Calculated properties

Crystal, Space group, Functional, Result
K₂PdH₄, I4/mmm, r²SCAN, in-plane electron effective mass m*ab 0.67 mₑ; me* along c 1.8 mₑ
RbSeS₂, P1, r2SCAN+rVV10, me* (6° from [101̄]) 0.40 mₑ; me* (12° from [101]) 2.2 mₑ; electron effective mass m* along a direction tilted 10° from the reciprocal axis b* 2.2 mₑ
Y₆TeO₁₂, R3̄, r²SCAN, in-plane electron effective mass m*ab 0.84 mₑ; me* along c 1.2 mₑ
Tl₃CmS₃, P2₁/m, r2SCAN+rVV10, effective electron mass in the b direction 0.25 mₑ; effective mass of electrons at an angle of 14° to the normal of the ab plane 0.29 mₑ; effective mass mn* for electrons 14° away from the a axis 0.58 mₑ
Li₃Mg₂AuO₆, C2/m, r²SCAN, me* (5° from [101]) 0.98 mₑ; effective electron mass in the b direction 3.5 mₑ; me* (5° from [101̄]) 8.1 mₑ
Nb₃SI₃Cl₄, P3m1, r2SCAN+rVV10, in-plane electron effective mass m*ab 3.6 mₑ; me* along c 1.7 mₑ
α-sodium disulphide, -, r²SCAN, in-plane electron effective mass m*ab 3.1 mₑ; me* along c 0.15 mₑ
Zr₂CoRhBi₂, Pm, r²SCAN, electron mass in a direction 3° away from the perpendicular to the b–c plane 1.1 mₑ; effective electron mass in the b direction 1.7 mₑ; electron effective mass along a direction 3° from [001] 2.7 mₑ
Ca(HSeO₄)₂·H₂O, P2₁/c, r2SCAN+rVV10, effective mass mn* for electrons 6° away from the a axis 0.57 mₑ; effective mass of electrons at an angle of 6° to the normal of the ab plane 0.64 mₑ; effective electron mass in the b direction 0.71 mₑ
SrSnS₃, Pnma, r²SCAN, effective electron mass in the b direction 0.33 mₑ; me* along c 1.2 mₑ; effective electron mass in the a direction 1.5 mₑ
C₁₅H₁₆FeO₂, P2₁, r2SCAN+rVV10, effective electron mass in the b direction 4.0 mₑ; me* (15° from [101]) 16 mₑ; me* (8° from [101̄]) 32 mₑ
Li₂PbTeO₆, R3, r²SCAN, in-plane electron effective mass m*ab 0.55 mₑ; me* along c 0.43 mₑ
NaCaGeBr5, C2/c, r2SCAN+rVV10, electron effective mass along a direction 7° from [001] 0.87 mₑ; electron mass in a direction 7° away from the perpendicular to the b–c plane 2.2 mₑ; effective electron mass in the b direction 2.8 mₑ
Ba9Nb2O(CN2)N8, P-1, r²SCAN, effective mass mn* for electrons 2° away from the a axis 0.97 mₑ; electron effective mass m* along a direction tilted 5° from the reciprocal axis b* 2.3 mₑ; electron effective mass along a direction 6° from [001] 4.1 mₑ
Tl₂ZnPu₃O₁₂, C2/m, r²SCAN, effective electron mass in the b direction 3.3 mₑ; effective mass of electrons at an angle of 10° to the normal of the ab plane 29 mₑ
BaVWO6, C2, r2SCAN+U, effective electron mass in the b direction 3.7 mₑ; effective electron mass in the a direction 4.4 mₑ
PdCr2O6, Pnnm, r2SCAN+U, effective electron mass in the a direction 7.1 mₑ; effective electron mass in the b direction 16 mₑ; me* along c 18 mₑ
LaMo2O7F, P2/c, r²SCAN, me* along c 1.9 mₑ; effective electron mass in the b direction 3.4 mₑ
CuGaCrO₄, P4₁22, r2SCAN+U, in-plane electron effective mass m*ab 6.0 mₑ; me* along c 4.8 mₑ
Ra2CmMoO6, I4/mmm, r2SCAN+U, in-plane electron effective mass m*ab 1.3 mₑ; me* along c 0.55 mₑ
Rb₃KOs₂O₈, P3̄m1, r²SCAN, in-plane electron effective mass m*ab 7.6 mₑ
2H-chromium disulfide, P6₃/mmc, r2SCAN+rVV10, in-plane electron effective mass m*ab 3.4 mₑ; me* along c 10 mₑ
ZnSiP, C2/m, r²SCAN, effective electron mass in the b direction 0.14 mₑ; electron effective mass along a direction 8° from [001] 0.64 mₑ; electron mass in a direction 8° away from the perpendicular to the b–c plane 0.90 mₑ
Y₃NS₃, P2₁/c, r²SCAN, effective mass of electrons at an angle of 4° to the normal of the ab plane 0.65 mₑ; effective electron mass in the b direction 1.6 mₑ; effective mass mn* for electrons 4° away from the a axis 4.8 mₑ